Simulation summary

* LaOSe (space group Cmce): r2SCAN+SOC (remark: The undoped crystal's own electrons and holes change the coefficient by 10 μV/K or more up to 10¹⁹ per cm³ at 900 K, and the second set's often at heavier doping and lower temperature too. Those values hang on the gap, and on giving electrons and holes the same relaxation time. r2SCAN usually makes a gap too narrow. HSE06 gives these bands a gap of 1.38 eV) thermoelectric power of the undoped crystal at 600 K -132 μV K⁻¹, thermoelectric power of the undoped crystal at 900 K -106 μV K⁻¹